r2SCAN predicts that the (101) surface of L10 PdZn (P4/mmm) (ending in PdZn over PdZn) has a tensile surface stress averaged over directions of 2.3 N/m.
r²SCAN+rVV10 predicts that the (101) surface of Ba2GeSb4S10 (P42/mbc) (ending in S over half a plane of Ba, half a plane of S, half a plane of Ba, SbS, Sb and SbS) has a tensile surface stress averaged over directions of -0.2 N/m.
r2SCAN gives the orthorhombic CuHg2InS4(110) surface (Pmn2_1, orthorhombic) (outermost layer CuS, subsurface HgS) a tensile surface stress averaged over directions of 0.0 N/m.
r2SCAN predicts that the orthorhombic MoPt3Si4(100) surface (Pnma, orthorhombic) (outermost layer 0.5 Pt (out of MoPt3), subsurface 0.5 Si (out of 2 Si), 1.5 Si (out of 2 Si), MoPt2.5 (out of MoPt3) and 2 Si) has a tensile surface stress averaged over directions of 1.4 N/m.
r2SCAN gives the trigonal BaGa2H2(0001) surface (P-3m1, trigonal) (outermost layer a half layer of Ba, subsurface H) a tensile surface stress averaged over directions of 0.1 N/m.
r2SCAN gives the (10-12) surface of SrMg5P4 (P-3m1) (ending in Mg over Mg and P) a tensile surface stress averaged over directions of 0.7 N/m.
r²SCAN+rVV10 gives the inverse perovskite Ba3PbO(100) surface (Pm-3m, cubic) (outermost layer a half layer of Ba2O, subsurface BaPb) a tensile surface stress averaged over directions of 0.7 N/m.
r2SCAN gives the (201) surface of Sc4As3Se (Cmmm) (ending in Sc4As3Se over Sc4As3Se) a tensile surface stress averaged over directions of 1.7 N/m.